Calculations on C3H5N5O (P21/c) with r2SCAN+rVV10 yield a B_0 of 23 GPa.